Simulation summary

[r²SCAN+rVV10] AcCuF6 [C2/m, no. 12] (remark: doubtful): CBM effective mass = 2.89 m_0
[DFT-LDA] BaAgZnGa2 [I-4m2, no. 119]: V/N = 21.2 Å³ per atom
[LDA+SOC] K2LiIrH6 [P-3m1, no. 164] (remark: without LO-TO splitting): highest phonon wavenumber at q = 0 (without LO–TO splitting) = 1994 cm-1
[TM] potassium peroxydicarbonate (KCO3) [R-3c, no. 167] (remark: doubtful: the average over energy may be far from the value at the Fermi level itself, and can even change the other way): D(E) averaged from about 0.2 eV below to about 0.2 eV above E_F = 1.080 states/eV per atom
[rVV10] Ge2SeTe [R3m, no. 160], -1.5% uniaxial strain parallel to [1-100]: V/N = 28.2 Å³ per atom
[HSE] MgAuCuGa [F-43m, no. 216] (remark: without LO-TO splitting): highest phonon wavenumber at q = 0 (without LO–TO splitting) = 254 cm-1
[PBEsol+DMFT] LaPdSn [P-62m, no. 189]: largest long-lived d-shell local moment in the paramagnetic state = 0.025 μB, largest instantaneous d-electron local moment = 0.740 μB, quasi-particle mass in units of the bare band mass = 1.006
[r²SCAN] MgYInCu [F-43m]: E_form = -0.31 eV atom⁻¹
[GW (G0W0 from HSE06)] BeZn3S3Te [P3m1, no. 156]: calculated minimum direct band gap = 1.877 eV
[GGA-PBEsol] LaIn2BiTe4 [P2/m, no. 10], +3.6% (001) biaxial strain, out-of-plane dimension fixed (remark: without LO-TO splitting): highest phonon wavenumber at q = 0 (without LO–TO splitting) = 124 cm-1
[SG4] bcc niobium metal, biaxial ε_∥ = -1%, (001) plane: calculated band gap E_g = 0.00 eV; vs experiment: unstrained Nb (Im-3m): band gap 0 eV (a metal, no gap)
[r²SCAN+rVV10] ZrHfS3Te [P3m1, no. 156]: volumetric mass density = 5.482 g/cm3, avg. NN distance r_NN = 2.610 Å, unit cell dimension a = 3.725 Å, lattice constant c = 12.44 Å, Hf-site bond length averaged over the 6 nearest neighbours = 2.564 Å
[GGA-PBEsol] ZnHfN2 [P3m1], +4.5% uniaxial strain along [0001], other dimensions held: E_strain = 25.27 meV atom⁻¹, uniaxial tensile stress (negative in compression) = 15.45 GPa
[WC] CsRbPtH2 [R3m, no. 160]: E_form = -0.40 eV atom⁻¹
[HSE] rhombohedral perovskite potassium niobium oxide: highest zone-center phonon frequency of the computed cell = 923.3 cm-1
[GGA-PBEsol] Cs5CuSb2 [R-3m] (remark: without LO-TO splitting): highest phonon wavenumber at q = 0 (without LO–TO splitting) = 239 cm-1
[r²SCAN] Cs2SrI3Cl [Immm, no. 71], at the lattice parameters of Cs2CaI3Cl: avg. NN distance r_NN = 3.216 Å, Sr-site bond length averaged over the 2 nearest neighbours = 2.697 Å
[r²SCAN] TaNi6Tl [P4/mmm] (remark: without LO-TO splitting): highest phonon wavenumber at q = 0 (without LO–TO splitting) = 255 cm-1
[r²SCAN] Ca3Se2Te [P-3m1, no. 164]: E_form = -2.17 eV atom⁻¹
[GGA-PBEsol] RbLaPbF6 [P3, no. 143] (remark: without LO-TO splitting): highest phonon wavenumber at q = 0 (without LO–TO splitting) = 391 cm-1
[PET-OMAD-S (machine-learned potential)] SrCaSn4Se6 [C2/m]: bulk modulus B = 46 GPa
[PET-OMat-S+D3(BJ) (machine-learned potential)] ZnIn2SiO6 [R-3]: bulk modulus B = 160 GPa
[r²SCAN] NaLiH4O2BrI [Pm, no. 6], pressure: 2 GPa: longest Li bond length in the first coordination shell = 1.978 Å, change in cell volume = -8.222 %
[PET-OMat-S (machine-learned potential)] SnS2 [Pnnm]: V/N = 27.0 Å³ per atom
[PET-MAD-S 1.6 (machine-learned potential)] Pb4SSe2Te [R3m, no. 160]: bulk modulus B = 47 GPa
[r²SCAN] HZO (HfZrO4) [I-4m2, no. 119], biaxial ε_∥ = +0.75%, (001) plane: E_strain = 1.341 meV atom⁻¹, mean biaxial stress (tension positive) = 2.163 GPa
[r²SCAN] Sc2S3 [R-3c], -0.8% biaxial strain in the (11-20) plane: E_strain = 1.147 meV atom⁻¹, mean biaxial stress (tension positive) = -1.095 GPa
[PET-OMAD-S (machine-learned potential)] NaGaSnS4 [I-4, no. 82]: bulk modulus B = 20 GPa
[PBEsol+D3(BJ)] fluorite-type stannic oxide [Fm-3m, no. 225] (remark: doubtful: it includes the strain energy of another functional's geometry): relative energy vs. the Cc polymorph = -332.3 meV atom⁻¹
[DFT-LDA] GaBN2 [P-4m2, no. 115]: highest zone-center phonon frequency of the computed cell = 950.6 cm-1
[r²SCAN] hcp metallic rhodium [P6_3/mmc, no. 194] (remark: without LO-TO splitting): highest phonon wavenumber at q = 0 (without LO–TO splitting) = 245 cm-1
[HSE] wurtzite indium(III) antimonide [P6_3mc, no. 186]: calculated minimum direct band gap = 0.334 eV; vs experiment: InSb (ZnS type, F-43m): band gap 0.17 eV (298 K)